Sc5P4O (space group I4) by SCAN -> density of states within about 0.4 eV of the Fermi level 0.211 states/eV per atom